We ran PBEsol+SOC on a Si-on-As substitution (Si_As) in CeNiAs (P-6m2) (1/8 substitution) and found that its density of states within about 0.4 eV of the Fermi level is 2.325 states/eV per atom, its net spin moment of the cell is 4.097 μB, its largest spin moment on one atom is 0.444 μB and its largest orbital moment on one atom, in size is 0.255 μB.
When a neutral Si interstitial in IrPtSi (F-43m) (48-atom cell) is calculated with HSE06 hybrid DFT, the density of states within about 0.4 eV of the Fermi level is 0.199 states/eV per atom.
We ran HSE06 hybrid DFT on a Te-on-As substitution (Te_As) in BiAsSe (Pnma) (1/8 substitution) and found that its density of states within about 0.4 eV of the Fermi level is 0.165 states/eV per atom.
We ran r2SCAN meta-GGA on neutral antisite Rh on the Hf sublattice (Rh_Hf) in HfRh6Ga (P4/mmm) (32-atom supercell) and found that its density of states within about 0.4 eV of the Fermi level is 0.883 states/eV per atom.